Simulation summary

Formula, Symmetry, Method, Computed VBM–CBM gap [eV]
Ag2S4TiZn, "I-4, no. 82", RS-DDH+SOC, 2.03